DFT results

ZnSb2O6 (100) covered by TaP (001) / r2SCAN+rVV10 with HSE06 band edges (remark: this method failed a lab check: a barrier's change between two metals on one substrate) / n-type SBH: -0.528 eV / p-type SBH: 3.34 eV